Calculated properties

At the r2SCAN level, Sc2TiAuO in P4/mmm, no. 123 shows a mean imaginary dielectric constant ε₂ due to interband transitions at wavelengths of 800 to 2500 nm of 27.
According to r²SCAN+rVV10, TlBa3I2 in Immm has a V/N of 44.2 Å³/atom.
At the r2SCAN level, UIrGa in P-62m, no. 189 shows an average Bader volume of U of 19.6 Å³, an average Bader volume of Ir of 22.6 Å³ and an average Bader volume of Ga of 14.5 Å³.
At the HSE06 level, NaAgCdSe2 in P3m1, no. 156 shows a calculated VBM–CBM gap of 0.78 eV.
At the r2SCAN level, Ca3Cu2Zn2Si4 in Immm, no. 71 shows a D(EF) of 0.36 per eV per atom.
According to r2SCAN, Gd2OS2 in P2_1/c, no. 14 has a C44 of 47.9 GPa, a C55 of 37.0 GPa, a C66 of 55.0 GPa, a C15 of -10.8 GPa, a C25 of -1.7 GPa and a C35 of -5.2 GPa.
According to r2SCAN, YNi4Rh in Cmmm has a Re εr at 633 nm wavelength of -7.8 and a dielectric loss factor ε″ at 633 nm wavelength of 24.
At the r²SCAN+rVV10 level, C20H10N4O4 in Cmce, no. 64 shows an effective mass of electrons of 5.00 m_e.
According to r2SCAN, hcp Rh has a D(EF) of 1.57 per eV per atom.
At the r²SCAN+rVV10 level, C2HK5N4 in P4/ncc, no. 130 shows a calculated VBM–CBM gap of 4.46 eV.
At the r2SCAN level, In3Sn2 in R-3m, no. 166 shows a volume-specific absorption cross-section σ_abs/V of a small sphere in H₂O (400–700 nm) of 4.0 μm²/μm³ and a volume-specific absorption cross-section σ_abs/V of a small sphere in H₂O (700–1350 nm) of 1.1 μm²/μm³.
At the r2SCAN level, Ir2NbGa in I4/mmm, no. 139 shows an average Bader volume of Ir of 18.4 Å³, an average Bader volume of Nb of 11.8 Å³ and an average Bader volume of Ga of 11.4 Å³.
At the r2SCAN level, LaAg2Al2 in I4/mmm, no. 139 shows a modulus of elasticity in shear of 33.1 GPa, a Young's modulus of 87.4 GPa, a Poisson's ratio σ of 0.32, a ρ of 6.31 g cm⁻³, a modulus of hydrostatic compression of 80.6 GPa and a universal elastic anisotropy index of 0.43.
According to r²SCAN+U+rVV10 shifted to the HSE06 gap, RbNiCrCl6 in P312, no. 149 has a direct absorption onset at α = 1 μm⁻¹ of 4.17 eV, a calculated offset of the absorption onset above the band gap of 0.18 eV, a direct absorption onset at α = 10 μm⁻¹ of 4.26 eV, a direct absorption coefficient at 589 nm of 0.00 per μm and a limiting efficiency of a 0.5-micrometre-thick solar cell based on the direct absorption spectrum of 0.0 %.
According to r2SCAN, Tl2Cu2SeS3 in C2 has a calculated VBM–CBM gap of 0.00 eV.
At the r²SCAN+rVV10 level, C17H18OS2 in Iba2 shows an electron DOS mass mde of 3.7 m_e, a CB effective density of states at 300 K of 1.8e+20 per cm³, an E_CB2 − E_CB1 of 0.11 eV, an effective mass of holes of 8.1 m_e, a DOS effective mass m*_DOS (holes) of 7.9 m_e and a 300 K effective density of valence-band states NV of 5.5e+20 per cm³.